Formula, Space group, Case, Theory, Cell volume per atom [A^3/atom]
Rh3Si2, P-3m1, +1.5% biaxial strain in the (10-10) plane, DFT (PBEsol), 14.0